DFT results

With r2SCAN shifted to the HSE06 gap + spin-orbit coupling, we obtain for hexagonal lead telluride (PbTe) (space group P63/mmc, #194) a refractive index in the long-wavelength limit of 4.05, an ion-clamped dielectric constant of 16.4, a refractive index n (λ = 589 nm) of 2.99, a long-wavelength refractive-index anisotropy of 1.301, an optical anisotropy Δn (589 nm) of 0.346 and an absorption threshold for vertical transitions at α = 1 μm⁻¹ of 0.63 eV. When PbTe (Fm-3m) is measured, the refractive index is 5.48 (at 18520 nm). When PbTe (cubic, Fm-3m) is measured, the electronic permittivity is 33.
With r2SCAN+rVV10 shifted to the HSE06 gap, we obtain for triclinic C12H10Cl2CuN2O5 (space group P-1, #2) a refractive index in the long-wavelength limit of 1.84, an ion-clamped dielectric constant of 3.37, a refractive index n (λ = 589 nm) of 1.90, a long-wavelength refractive-index anisotropy of 0.441, an optical anisotropy Δn (589 nm) of 0.507 and an Abbe value of 18.